Calculated properties

Crystal & Space group & System & Theory & Result \\
\hline
Li1 Sc3 Si2 Te1 Y2 & I4/mmm, #139 & - & r2SCAN & ΔEf -0.81 eV per atom \\
Au1 Er1 O2 & R3̄m, #166 & - & the study of doping limits (r2SCAN, against HSE06's band edges) & p-type doping limit above the VBM -0.85 eV; n-type doping limit below the conduction band minimum 1.71 eV \\
Ge1 O6 Sr2 Ti1 (210) & P4/mmm, #123 & - & r2SCAN & surface energy γ 1.27 J/m² \\
C4 Nb1 Ti3 & Cmmm, #65 & - & r2SCAN & ΔEf -0.91 eV per atom \\
Mo2 Sb2 Ta3 & I4/mmm, #139 & - & r2SCAN & total magnetic moment per atom 0.00 μB/atom \\
Al3 Sc1 Te6 & P3̄1c, #163 & - & HSE06 & calculated E_gap 2.19 eV \\
Ta2WS6 & C2/m & - & r2SCAN & mass per unit volume 6.80 g cm⁻³; ΔE vs. competing phases 78 meV per atom; cohesive energy of the solid 5.65 eV per atom; DOS at the Fermi level 0.30 per eV per atom \\
O3 Tl1 Y1 & Ibca, #73 & - & HSE06 & calculated E_gap 2.11 eV \\
B12 Ba2 Li1 Na1 Se2 & C2/m, #12 & - & r2SCAN & ΔEf -0.65 eV per atom \\
P2 Zr1 (111) & C2/m, #12 & - & r2SCAN & electron work function 4.59 eV \\
O2 Sr1 & I4/mmm, #139 & - & r2SCAN0 & ε∞ 2.90; min ω_opt(Γ) 141 1/cm; highest optical phonon frequency for q → 0 including the nonanalytic term 1001 1/cm \\
Cs1 Sc10 Te12 & P2/m, #10 & - & r2SCAN & bulk elastic modulus 35 GPa \\
corderoite (Hg₃S₂Cl₂) & - & - & r2SCAN+rVV10 & hydrogenic donor ionization energy ED 41.9 meV; hydrogenic donor radius 14.1 angstrom; static dielectric constant for point-charge screening 12.7 \\
Ir3Ge2 & Cmcm & - & r2SCAN & total magnetic moment per atom 0.00 μB/atom \\
Ba20 Bi3 O28 Sc8 & Pmmm, #47 & - & r2SCAN & elastic shear modulus 36 GPa; elastic modulus 93 GPa \\
KBaAlMoO6 & F-43m & (110) surface & r2SCAN & surface energy γ 0.81 J/m² \\